Calculated properties

| Crystal | Case | Theory | Remark | Electron affinity (EA) [eV] |
|---|---|---|---|---|
| Se1 Te1 W1 | 2D sheet | WC | doubtful | 3.98 |
| Pt1 S2 Se2 Sn1 | 2D sheet | DFT-PBE | - | 4.66 |
| O1 Tl2 | 2D sheet, in-plane strain: +3%, biaxial | DFT-PBE | - | 3.47 |
| Ge1 S1 | 2D sheet, in the unit cell of GeSe | DFT-r2SCAN | - | 3.51 |
| TiSn2S3Se3 | sheet, -1% uniaxial strain along a shortest lattice vector | DFT-HSE06 | doubtful | 5.73 |
| S2 Sn1 | 2D sheet, uniaxially strained by +0.8% along a shortest lattice vector | WC | - | 5.28 |
| Hf2 S2 Se4 Zr1 | 2D sheet | DFT-PBE | - | 5.08 |
| Ge1 Se1 | 2D sheet | DFT-PBEsol | - | 3.44 |